{"formula": "AgSe", "sg": "C2/m, No. 12", "xc": "r2SCAN+rVV10", "volume [Å³/atom]": 21.3}
{"formula": "CsCuSnF₆", "sg": "I4̄m2, No. 119", "xc": "DFT-r2SCAN", "volume [Å³/atom]": 19.3}